| Crystal | Space group | System | Theory | Result |
|---|---|---|---|---|
| KGaSb4 | Pnma | - | r²SCAN, on the structure from r²SCAN | electronic permittivity in r2SCAN 11.47 |
| Cu2Al3 | P-3m1 | - | r2SCAN meta-GGA | net moment 0.00 μB per atom |
| CdWN2 | P63/mmc | (0001) surface | r2SCAN meta-GGA | surface energy 0.95 J/m² |
| La3P2Te | P-3m1 | - | r2SCAN meta-GGA | least plasma energy over polarisations 1.58 eV; ratio of the second-greatest to the greatest of the three principal plasma energies 1; share of sunlight that a flat surface absorbs 67 %; transmittance of daylight through a film 10 nm thick 56 %; plasmonic quality −ε1/ε2 at 633 nm 0.00; reflectance at 633 nm 26 % |
| Sc5AsSe4 | Immm | (010) surface | r2SCAN meta-GGA | work function 3.12 eV |
| LaCu6Ag6 | Immm | - | GGA-PBEsol | energy of formation -0.05 eV per atom |
| LiAlSi2O6 | C2/c | - | HSE06 hybrid DFT | calculated band gap 7.54 eV |
| Ca2PtO4 | Cmmm | - | HSE06 hybrid DFT | energy of formation -2.05 eV per atom |